Calculated properties

DFT (PBEsol) run on 1T-CrTe2 in P-3m1, sheet, 4 layers finished: magnetization M = 0.81 μ_B/atom
PBE+D3 run on SnSi2S3O3 in P1 (remark: doubtful) finished: mh* (harmonic average over directions) = 1.939 m₀